According to PBEsol, tetragonal HfRh2Pd (P4/mmm, no. 123) (wavelength: 633, thickness: 10) has a CIELAB yellow-blue coordinate b* of -11, a chroma of 11, a flat-surface solar absorptance of 42 %, a visible light transmittance of a film 10 nm thick of 23 %, a photon-energy span of the hyperbolic band of 0.00 eV and a difference in %R between polarizations (λ = 633 nm) of 0 points.
In the lab, CdSe (F-43m) shows a band gap of 1.7 eV (sphalerite, 300 K, direct). At the G0W0@r2SCAN level, cubic cadmium selenide (F-43m, no. 216) (start: r²SCAN) shows a G0W0-corrected r2SCAN minimum direct band gap of 1.72 eV and a difference between the direct and fundamental band gaps (G0W0 from r2SCAN) of 0.00 eV.
At the r2SCAN+rVV10 level, monoclinic HgHfS3 (C2/m, no. 12) shows a magnetic moment of 0.0 μB/atom.
At the r²SCAN level, monoclinic ThTeO5 (C2/c, no. 15) shows an atomic volume of 15 Å^3/atom.